{"formula": "KBa2TaO5", "sg": "Immm, no. 71", "xc": "HSE06", "computed E_g^dir [eV]": 4.776}